Calculated properties

[r²SCAN with a full core hole] Ga-Zn-O in the amorphous phase (Ga:Zn at. ratio 2:1), O atom (neighbours Ga at 1.79 Å (which has 4 O), Ga at 1.83 Å (4 O), Zn at 1.96 Å (4 O)), undefected host, quenched structure no. 4, broadening width 1 eV, energies corrected to reproduce the experimental peak in ZnO (remark: not checked against measurements; a learned potential made the glass): O K-edge XANES peak height (absolute cross section, peak 1 of 2) = 1.36 Mb, O K-edge XAS peak cross-section (peak 2 of 2) = 0.54 Mb
[binary-encounter-Bethe (BEB) theory on Hartree-Fock orbitals with an ωB97M-V threshold] gaseous ZrCl3(OiPr), name: trichloro(isopropoxo)zirconium (remark: not checked against measurements): total electron impact ionisation cross-section at 12 eV = 0.201 Å², total electron impact ionisation cross-section at 15 eV = 1.92 Å²
[HSE06+D3(BJ)//r²SCAN+rVV10] a 6-atom Ta cluster on bare rutile TiO2(110), lowest form found, unreacted with the surface (remark: the same calculation in r2SCAN+rVV10 missed its lab check; rests on an intact structure that is metastable against reacting with the surface; the program warned about an electronic state; depends on the slab's thickness): energy gain per atom on clustering of isolated adatoms (positive if clustering is favorable) = 1.41 eV, E_b/n relative to isolated gas-phase atoms (positive = bound) = 6.54 eV, energy to split into supported clusters of 4 and 2 atoms = 1.15 eV
[r²SCAN with HSE06 band edges] B-Nb2O5 [C2/c], K on Nb's site, in the growth that favours it most, with chemical potentials relative to the elements of -3.55 eV for K and -7.36 eV for Nb (remark: not converged with the cell's size; not checked against measurements): E_f(q = -2, E_F = E_VBM) = 10.20 eV, E_f(q = -3, E_F = E_VBM) = 13.07 eV, E_f(q = -4, E_F = E_VBM) = 14.40 eV, ΔH_f (E_F = E_VBM + E_g/2) = 6.14 eV
[r²SCAN+rVV10//rev-vdW-DF2] surface dissociation step CH3CO* + * → CH2CO* + H* on Al/Ru-terminated RuAl(110) (remark: not checked against measurements; the slab's lower magnetic state isn't used): ΔE_rxn (species adsorbed separately) = -0.04 eV
[r2SCAN] hexagonal VN [P-6m2, hexagonal], vacancy-mediated migration of In, solute In substituted for N plus an N vacancy as the starting pair, whose minimum-energy configuration has In on the V site, rich conditions bounded by the pure elements or by vacancies forming spontaneously, ignoring competing phases (remark: this method missed its lab check; a structure wasn't relaxed in its final electronic state; an upper bound; diffusion in real samples may be far faster): activation energy of diffusion with equilibrium vacancies, V-rich = 3.83 eV, activation energy of diffusion with equilibrium vacancies, N-rich = 6.54 eV
[PBEsol] bare molybdenum (110) substrate, band of the C-H stretch of CH bonded to two C and Mo (2 modes per cell) at the reacting site after the step C5H5* → C5H4* + H* (earlier: Cp is adsorbed alone), 1.1 nm² surface cell (remark: the product may have lower forms): mean length of the bonds involved in the stretch = 1.094 angstrom
[r²SCAN+rVV10//rev-vdW-DF2] solid Re(C10H8N)(CO)3 (C10H8N has SMILES C1=C[N-]C(=C2C=CC=C2)C=C1), molecular solid crystallizing in P21/c, primitive cell containing 4 formula units (remark: the same calculation in rev-vdW-DF2 missed its lab check on differences between like compounds): magnitude of the static lattice energy (vibrations neglected) = 132.0 kJ/mol, ΔH_sub(298 K) = 126.3 kJ/mol
[r²SCAN ΔSCF] monoclinic HfO2(001) sandwiched between TiN(111) electrodes, added N atom (bonded to 3 Ti at 2.11 to 2.34 Å and 2 Hf at 2.14 to 2.17 Å; 1.4 Å outside the electrode's outer plane) at interstitial N (1.4 Å outside the electrode's outer plane) in a stack (remark: atoms' shifts narrowly missed their lab check; one small model of the interface): N 1s XPS peak position in binding energy (E_F = 0, calibrated to one measured peak) = 397.33 eV, N 1s binding energy shift with respect to the average peak position within the electrode without the defect = 0.25 eV
[PBEsol on r²SCAN geometries] an extra Ru atom in amorphous CaMgSi2O6, charge +2, mean over cells (remark: not checked against measurements; a learned potential made the glass; a lower path may be missing): overall barrier to travel 10 Å from the most stable position = 2.59 eV
[HSE06] AlN, Ga–Ca defect pair (Ga(Al)–Ca(Al)), charge 0, spin 1/2, about C1 symmetry, nucleus: N with 3 Al at 1.88 to 1.90 Å and 1 Ga at 1.91 Å, 2.85 Å from the atom with the most spin: nitrogen-14 hyperfine interaction tensor eigenvalue closest to zero = 0.01 MHz, principal component of A(¹⁴N) with the second-largest magnitude = -0.03 MHz, largest-magnitude principal value of the ¹⁴N hyperfine tensor = 10.7 MHz, core contribution to A_iso(¹⁴N) = -3.45 MHz
[PBEsol on r²SCAN geometries] single interstitial Ni atom in a-Al3O3N, total charge +3, E_F halfway between the band edges, sample mean over cells with the metal at each cell's lowest-energy site (remark: not checked against measurements; a learned potential made the glass; the glass settled further in some cells): solution energy relative to bulk Ni = 4.31 eV, solution energy relative to an isolated Ni atom = -1.15 eV
[ωB97M-V//ωB97X-D3(BJ)] the gas-phase dissociative electron attachment e⁻ + VH(OEt)3 → VH(OEt)2 + OEt⁻ (remark: not checked against measurements): E_th (thermochemical, 0 K) = 1.65 eV
[PBEsol ΔSCF on r²SCAN+rVV10 geometries] bare Rh(111) slab, I atom (in I3Ti; bonded to Ti, and to 3 Rh of the surface; one of 2 alike) of reacted TiI4 (split into I3Ti (on Rh) and I (on Rh)), surface coverage 1.01 nm⁻² (remark: its lab check passed, but had no case like this; other products may be lower): I 3d5/2 core-level binding energy (CLBE, Fermi-level reference, aligned to one measured peak) = 619.87 eV
[HISS] bixbyite In2O3, Te dopant on an O site, total spin moment of 1 μB in the +1 charge state and 0 μB in the 0 charge state (remark: one charge is never the lowest (negative U); the host also self-traps holes; such barriers missed their lab check, and real ones can be far lower): Marcus hole-capture barrier, q = 0 = 0.33 eV
[ωB97X-D3(BJ)] reactant complex of the gas-phase ligand exchange PtH(MeCp)(CH3)2 + BH3 → PtH2(MeCp)(CH3) + BH2CH3, total electron spin 0: B-C bond distance (bond that forms during the reaction) = 3.15 angstrom, Mayer bond order for the boron–carbon bond established in the course of the reaction = 0.00